CsZnSbBrCl5 [P1]
functional: PBEsol
average electron effective mass: 1.17 m_e

cubic Ca2AgSi (calcium silver silicide) [Fm-3m, cubic]
functional: PBEsol
remark: without LO-TO splitting
highest-frequency Γ mode without LO–TO splitting: 220 1/cm

cubic MgCa3O4 (magnesium calcium oxide) [P-43m, cubic]
functional: HSE06
theoretical lowest direct bandgap: 4.420 eV

cubic W-Ir-Ti-Al compound WIrTiAl [F-43m, cubic], at the lattice parameters of NbIrTiAl
functional: HSE06
average DOS within approximately ±0.2 eV of the Fermi level: 0.426 states/eV per atom
spin polarization ratio near the Fermi energy: -61.02 %
largest local magnetic moment (spin contribution): 1.420 μ_B

trigonal CrGa2S4 (chromium gallium sulfide) [P-3m1, trigonal], +0.75% (0001) biaxial strain
functional: r2SCAN+rVV10
average DOS within approximately ±0.2 eV of the Fermi level: 0.525 states/eV per atom
spin polarization ratio near the Fermi energy: 76.34 %
largest local magnetic moment (spin contribution): 3.509 μ_B
energy relative to the unstrained structure: 0.881 meV atom⁻¹
mean in-plane stress σ∥ (positive = tensile): 0.947 GPa

triclinic Sn4S6TeSe [P1, triclinic]
functional: SevenNet-l3i5+D3(BJ) (machine-learned potential)
atomic volume: 25.3 Å³/atom

tetragonal LaAgO (lanthanum silver oxide) [P4/nmm, tetragonal]
functional: PBEsol
lowest ω_opt(Γ) (< 0 if imaginary): 44.27 1/cm

KAg3ZrSe4 [P-43m], -0.8% uniaxial strain along [110]
functional: PET-OMat-S (machine-learned potential)
energy relative to the unstrained structure: -0.010 meV atom⁻¹
uniaxial stress σ (positive in tension): -0.022 GPa